Simulation summary

| formula | space group | system | functional | remark | result |
|---|---|---|---|---|---|
| Sr8In2P (strontium indium phosphide) | P-1 | neutral strontium-site vacancy (8-fold site), 33-atom cell, chemical potentials of the pure elements | r2SCAN+SOC | doubtful: it includes the strain energy of another functional's geometry | formation energy E_f 1.24 eV |
| Cs2PbSbH | P21/m | - | rMS-RPBEl | doubtful: it includes the strain energy of another functional's geometry | E_form -0.26 eV/atom |
| ordered CaSn0.5Ge0.5Te2 | P2/m | gallium substituting for tin, substitution level 1/4 | HSE06 hybrid DFT | - | substitution energy E_sub 0.65 eV |
| intermetallic VMo8 | I4/mmm | neutral antisite vanadium on the molybdenum sublattice (next to 8 Mo), Mo-rich case, periodic cell with 27 atoms | PET-OMAD-S (machine-learned potential) | - | formation energy E_f 0.03 eV |